Simulation summary

[HSE06 on r2SCAN geometries] low-density amorphous InGaZnO4 (5.24 g/cm³), O atom (bonded to 2 Ga and 1 Zn; 3.33 Å from the defect) at interstitial H (charge -1; as a hydroxyl; nearest metals Zn at 2.4 Å, Ga at 2.6 Å, In at 2.6 Å, In at 2.7 Å and Ga at 2.9 Å) (remark: such values missed their lab check; a learned potential made the glass; metals trap two of the electrons, and in HSE06 such forms are almost never as stable as charge +1): quadrupole coupling C_Q of ¹⁷O = 5.20 MHz
[HSE06-D3(BJ)//r2SCAN+rVV10] β-phase ZrF4(100), reaction Zr(acac)2* + F* + Sn(acac)2(g) → Zr(acac)3* + SnF(acac)(g) at a top Zr atom (originally bonded to 6 F), A = 1.54 nm² per surface cell (remark: not checked against measurements; a state may be metastable; crowded by its periodic images): reaction energy of the ligand's uptake = 0.11 eV
[optB88-vdW//r2SCAN+rVV10] AlN(0001), with NH2 on three in four of the top Al atoms and NH3 on the rest, reaction N-H* + MoO2Br2 → N-MoO2Br* + HBr, 1.00 nm² cell (remark: r2SCAN+rVV10 missed its lab check on barriers; the polar slab has an unscreened field): transition-state energy (relative to the separated reactants) = -0.17 eV
[RPBE//rev-vdW-DF2] the reaction cyclo[CCCH(O)CHCH]* → CCHCHCH(C)O* on Ir(211): activation barrier from the adsorbed reactant = 0.89 eV
[PBEsol on rescaled r2SCAN geometries] tantalum nitride (P-6m2), F bound to the N vacancy, F coordination: 6 Ta + 8 N (remark: not checked against measurements): binding energy of interstitial F to the vacancy (positive if they attract, without zero-point energy) = 3.30 eV, binding energy of interstitial F to the vacancy (positive if they attract, with zero-point energy from r2SCAN) = 3.36 eV
[a collision-limit estimate on CCSD(T)//PBE0-D3(BJ)] gas-phase reaction As(NHtBu)3 → As(NHtBu)2 + NHtBu (remark: not checked against measurements): log10 of an upper bound on the high-pressure rate constant in s⁻¹ (200 °C) = -8.6, log10 of an upper bound on the high-pressure rate constant in s⁻¹ (300 °C) = -3.3, log10 of an upper bound on the high-pressure rate constant in s⁻¹ (400 °C) = 0.4
[r2SCAN+rVV10] fluorinated bixbyite In2O3(111), with 3.4 F per nm², reaction In* + 3 F* + PMe3(g) → In vacancy + InF3(PMe3)(g) at a top In atom (originally bonded to 3 O and 3 F), 1.78 nm² cell (remark: not checked against measurements): overall reaction energy per atom removed = 4.90 eV
[ωB97M-V//r2SCAN+rVV10] MeCHO adsorbed on amorphous SiO2 with 4.1 OH per nm², coverage 0.69 per nm², reacted: its O on 1 Si, 1 of its C on 1 O, inserted into a surface bond, and in the surface 1 Si-O bond opened (remark: the same calculation in r2SCAN+rVV10 missed its lab check; one small patch, and a learned potential made the glass; the surface is metastable, as it has a lower form; other products may be lower): reactive adsorption energy from the gas (negative if exothermic) = -1.57 eV
[scalar-relativistic MP2] neutral Ne atom interacting with a neutral V atom in vacuum, different orbitals for different spins, lowest state found (remark: unlike r2SCAN's): net number of unpaired spins (1.3 Å apart) = 3, net number of unpaired spins (1.4 Å apart) = 3
[r2SCAN+rVV10] rutile TiO2 with 2 Ti replaced by Sb and 2 O by N in a supercell of 8 formula units, Imm2 symmetry, lowest in energy of the configurations tested, relaxed at zero stress, axes as in ideal rutile (a ≤ b) (remark: this method missed its lab check; functionals disagree on whether it's polar; the cell is polar, so this may be a frozen ferroelectric's response; undoped rutile TiO2 comes out much too soft): soft-mode frequency along a = 25 cm-1, soft-mode frequency along b = 25 cm-1, soft-mode frequency along c = 142 cm-1, soft-mode share of the ionic permittivity along a = 0.80, soft-mode share of the ionic permittivity along b = 0.80, soft-mode share of the ionic permittivity along c = 0.15
[r2SCAN+rVV10] β-Si3N4(0001) with surface densities of 6.0 nm⁻² NH2 and 6.0 nm⁻² NH, following replacement of 6.0 nm⁻² NH2 with Br, reaction NH2(surface) + HBr(g) → Br(surface) + NH3(g), A = 1.50 nm² per surface cell (remark: not checked against measurements): mean reaction energy (from zero up to this coverage) = -0.29 eV, mean reaction energy (from 4.0 per nm² up to this coverage) = -0.16 eV
[r2SCAN] RhSi (Pnma), off-center H on Rh's site (remark: not checked against measurements): formation energy relative to that of H's most stable site (extreme Rh-rich limit, where a native defect costs no energy) = 3.84 eV, formation energy relative to that of H's most stable site (extreme Si-rich limit, where a native defect costs no energy) = 0.13 eV, formation energy relative to that of H's most stable site (chemical potentials midway between their two extremes) = 1.68 eV
[r2SCAN on r2SCAN+rVV10 geometries] Pca2_1 Hf0.5Zr0.5O2 (110) slab in vacuum (8 cation layers), Ps along c, interleaved Hf and Zr atomic layers, nothing adsorbed (remark: not checked against measurements): surface energy (mean of both faces) = 1.7 J/m2, energy relative to the bulk monoclinic (P21/c) phase = 550.0 meV per cation, energy of the crystal that it was cut from relative to the bulk monoclinic (P21/c) phase = 55.3 meV per cation, magnitude of the difference between its faces' vacuum levels = 0.00 eV
[r2SCAN+rVV10] otherwise H-passivated 4H-SiC(0001), reaction SiH2(g) + CH3* → CH2(SiH3)* (insertion in a surface bond) at a surface Si atom, Si-H at a neighbouring site, 0.98 nm² periodic surface cell (remark: not checked against measurements; a structure isn't fully relaxed): transition-state energy (relative to the separated reactants) = 0.37 eV
[ωB97X-D3(BJ)] gas-phase addition reaction of WOCl4 with HCl giving W(OH)Cl5: Hirshfeld charge on the W in the product = 0.63 e
[r2SCAN+rVV10] wurtzite ZnO doped with La (12.5% of cation sites), charge-compensated by cation vacancies (6.25% of cation sites), cell and ions relaxed to zero stress, single Zn39La6O48 SQS cell (remark: the same calculation in HSE06 missed its lab check): theoretical band gap (counting any defect levels) = 1.7 eV
[r2SCAN] titanium trialuminide (I4/mmm), Ge dopant on an Al site, most favorable crystallographically distinct site: Bader charge of Ge = -1.25 e, magnetic moment of Ge = 0.0 μB, relaxation volume = -0.8 Å³, shortest Ge-Ti distance = 2.63 Å, shortest Ge-Al distance = 2.90 Å
[HSE06] O interstitial near the amorphous Al2O3/amorphous InGaZn4O7 interface, 7.0 Å into the amorphous InGaZn4O7 from interface 2, bonded to 1 In + 3 Zn at charge +2, bonded to 1 Ga + 2 In + 1 Zn at charge -2 (remark: one site in one model; the glass itself may hold the carrier; the defect moves or rebonds away from this site; this method missed its lab check): transition level above valence band of amorphous InGaZn4O7 (+2/+1) = 0.75 eV, transition level below conduction band of amorphous InGaZn4O7 (+2/+1) = 1.72 eV, transition level above valence band of amorphous Al2O3 (+2/+1) = 1.05 eV, transition level below conduction band of amorphous Al2O3 (+2/+1) = 4.39 eV, transition level above valence band of amorphous InGaZn4O7 (+1/0) = 0.92 eV, transition level below conduction band of amorphous InGaZn4O7 (+1/0) = 1.55 eV
[HSE06 ΔSCF on r2SCAN+rVV10 geometries] bare Si0.5Ge0.5(100), with buckled dimers (p(2×2)), N atom (in C2H6N; bonded to 2 C, and to Si of the surface) of reacted SiMe2(NMe2)2 (split into C4H12NSi (on Ge and Si) and C2H6N (on Si)), coverage 0.82 per nm² (remark: its lab check passed, but had no case like this; one random arrangement of the alloy; other products may be lower): core-level N 1s binding energy (from the vacuum level of the adsorbate-free surface, calibrated to one measured line) = 403.16 eV
[rev-vdW-DF2] B adatom on Si-terminated NbSi2(10-12): net Bader charge on the adsorbate = -1.73 e, work function change on adsorption (one adsorbate per 1.53 nm²) = -0.09 eV, highest harmonic wavenumber of the adsorbate = 635 cm-1
[r2SCAN+rVV10] Si(100)-(2×1), with one H on each dimer atom, after replacing 1.7 H per nm² by F, 1.18 nm² cell: mean Bader charge (added F bonded to 1 Si) = -0.88 e, mean F-Si bond length (added F bonded to 1 Si) = 1.612 Å
[r2SCAN+rVV10] wurtzite Al0.75Sc0.25N with Ga on 16.7% of the cation sites, (0001) film at +3% biaxial strain, one quasi-random Al28Sc12Ga8N48 cell: density = 3.732 g/cm³, effective polar phonon frequency (perpendicular to c) = 569 cm-1, effective polar phonon frequency (along c) = 458 cm-1
[optB88-vdW//rev-vdW-DF2] surface reaction CH3C(CH)CHC(CH2)CH3* + O* ⟶ CH3C(CH)CHC(CH)CH3* + OH* on the Ru(10-15) slab (remark: not checked against measurements): reaction energy (each species adsorbed separately) = -0.02 eV
[HSE06] Pd_Mo in free-standing monolayer 2H-MoS2 (remark: a hybrid suits the metal reservoir poorly; not checked against measurements): formation energy when neutral (from fcc Pd and bcc Mo) = 5.36 eV
[PBEsol] polar orthorhombic (Pca21) ZrO2 with Be on 3.12% of the cation sites and compensating vacancies on 1.56% of the O sites, (001) film at +2% biaxial strain, one quasi-random Zr31BeO63 cell (remark: not checked against measurements): lattice constant a = 5.358 Å, lattice constant b = 5.170 Å, lattice constant c = 5.007 Å
[PBEsol] diffusion of the Si self-interstitial along the coincidence interface of Si-terminated CoSi2(111) with Ru(0001), near-coincidence match 7:13, rotated through 5.2°, Ru layer strained in plane by 2% and 2% (remark: the same calculation in r2SCAN missed its lab check; an idealized interface; metastable, as the host can rebuild around the defect; the defect's lowest form includes an antisite, and might come apart): migration barrier (along [-101]) = 2.19 eV, migration barrier (along [1-21]) = 2.19 eV, migration barrier in the easiest direction minus the bulk's = -0.60 eV, migration barrier in the easiest direction minus the bulk's, plus the segregation energy = -2.28 eV
[HSE06 on r2SCAN geometries] amorphous In-Ga-Zn-O (In:Ga:Zn = 1:3:2), Ga atom (bonded to 4 O at 1.83 to 1.91 Å), sample 5, generated by quenching, no defect introduced (remark: such values missed their lab check; a learned potential made the glass; the sign means little, as η is near 1): quadrupole coupling C_Q of ⁷¹Ga = -11.7 MHz
[r2SCAN+rVV10//rev-vdW-DF2] reaction TaH3Cp2* → TaH3(Cp)* + (Cp)* on Si-terminated TaSi2(10-12) (remark: the same calculation in rev-vdW-DF2 missed its lab check; it probably has a faster way to split; DFT didn't follow the whole path): activation barrier from the adsorbed reactant = 0.94 eV, energy of the transition state relative to the gas-phase reactant = -0.60 eV
[DD-PBE0] self-trapped holes (a peroxide at charge +2) in amorphous In-Ga-Zn oxide (In:Ga:Zn = 1:1:2), on atoms within a few Å of an O site at the top of the valence band, originally bonded to Zn at 1.83 Å, Zn at 1.91 Å, Zn at 1.92 Å, Fermi level at the conduction band minimum, against the perfect film (remark: a learned potential made the glass; not checked against measurements, and a related check on crystals missed; one site in one model): formation energy (charge +2) = 4.63 eV
[HSE06] interstitial O in a stack of a-SiO2 between Ru(0001) electrodes, O-enriched by 1.1 per nm², interface 1, 3.5 Å on the electrode side, density per area 10.5×10¹³ cm⁻² (remark: one site in one model; run without spin): Bader charge of the O atom = -1.00 e
[B3LYP-D4/C-PCM with no outer waters] Ag(CN)4³⁻ (aq), tetrahedral, singlet, ligand bound by 4 C; ligand, in any protonation state: cyanide: zero-point energy = 68.9 kJ/mol, coordination number of Ag = 4
[HSE06 on r2SCAN geometries] non-crystalline In-Zn oxide of metal composition In:Zn = 1:1, In atom (bonded to 5 O at 2.08 to 2.24 Å), sample 3, generated by quenching, no defect introduced (remark: such values missed their lab check, which had only other elements; a learned potential made the glass): quadrupole coupling C_Q of ¹¹⁵In = 312 MHz